First-principles data

Crystal & Symmetry & Functional & Result \\
\hline
ZrFeGe₂ (zirconium iron germanide) & P4/nmm & r²SCAN & nearest neighbours (Fe–Ge) 2.50 Å; nearest neighbours (Ge–Ge) 2.64 Å; nearest neighbours (Zr–Ge) 2.79 Å \\
YFe4Ge2 & P42/mnm & r²SCAN & nearest neighbours (Fe–Ge) 2.44 Å; nearest neighbours (Y–Ge) 2.97 Å \\